{"compound": "RbNaSc2S4", "space_group": "P-6m2", "method": "WC", "V/N [Å³/atom]": 22}
{"compound": "Ba3Bi2", "space_group": "P-3m1", "system": "on the lattice of Sr3Bi2", "method": "r²SCAN", "computed min. direct gap [eV]": 0.692}
{"compound": "N4V3Zr", "space_group": "No. 139", "method": "PET-MAD-S 1.6 (machine-learned potential)", "V/N [Å³/atom]": 10}
{"compound": "IrLiS2", "space_group": "No. 164", "method": "PET-OMAD-S (machine-learned potential)", "ΔHf [eV atom⁻¹]": -0.8}
{"compound": "4H-germanium", "system": "ε_[11-20] = -1.6%, uniaxial", "method": "r2SCAN0", "computed min. direct gap [eV]": 1.396}
{"compound": "Br4Cu2LiRb", "space_group": "No. 23", "method": "HSEsol", "remark": "without LO-TO splitting", "highest optical phonon frequency at Γ [cm^-1]": 312}
{"compound": "AlGaSe3SrTe", "space_group": "No. 39", "method": "HISS", "computed band gap [eV]": 2.7}
{"compound": "AlInN2", "space_group": "No. 8", "method": "r²SCAN", "volumetric mass density [g/cm^3]": 5.495, "⟨dNN⟩ [angstrom]": 1.958, "a [angstrom]": 12.12, "cell length b [angstrom]": 3.306, "lattice parameter c [angstrom]": 5.783, "β (conventional cell) [deg]": 117.7}
{"compound": "AlAs2Ga3Sb2", "space_group": "No. 156", "method": "rVV10", "remark": "doubtful: it includes the strain energy of another functional's geometry", "ΔHf [eV atom⁻¹]": -0.2}
{"compound": "Pt5V3", "space_group": "No. 38", "method": "r2SCAN+D3(BJ)", "N(E) within ~0.2 eV of EF [states/eV per atom]": 0.944}
{"compound": "PdPtScZn", "space_group": "No. 119", "method": "MACE-MPA-0 (machine-learned potential)", "V/N [Å³/atom]": 16}
{"compound": "Mg3S2Te", "space_group": "No. 36", "method": "LDA", "conduction-band effective mass [m_e]": 0.21}
{"compound": "La3YS6", "space_group": "P3m1", "system": "-0.5% biaxial strain in the (11-20) plane", "method": "r²SCAN", "a [angstrom]": 4.575, "lattice parameter c [angstrom]": 14.24, "volumetric mass density [g/cm^3]": 4.466, "⟨dNN⟩ [angstrom]": 2.830, "d_min(S–first shell) [angstrom]": 2.717, "largest S–ligand distance in the first coordination shell [angstrom]": 3.701}
{"compound": "AsCaCs", "space_group": "No. 129", "method": "SevenNet-l3i5 (machine-learned potential)", "lowest zone-center optical phonon frequency (negative if imaginary) [cm^-1]": 41.30}
{"compound": "SSe2TeZn4", "space_group": "No. 121", "system": "ε_[001] = -2%, uniaxial", "method": "r2SCAN+rVV10+SOC", "ΔE vs. the undeformed cell [meV atom⁻¹]": 1.388, "uniaxial stress σ (positive in tension) [GPa]": -0.945}
{"compound": "HfHgS2", "space_group": "No. 156", "method": "PBEsol", "single-crystal elastic constant C11 [GPa]": 93.68, "single-crystal elastic constant C12 [GPa]": 17.40, "single-crystal elastic constant C13 [GPa]": 0.38, "single-crystal elastic constant C33 [GPa]": 26.10, "single-crystal elastic constant C44 [GPa]": -1.48}